DFT results

Calculations on SnGeS4 in P-42c with r2SCAN0 yield a computed E_g (direct) of 3.227 eV.

With PBEsol, we obtain for Ni2ZrSb in P63/mmc, no. 194 a computed band gap E_g of 0.00 eV.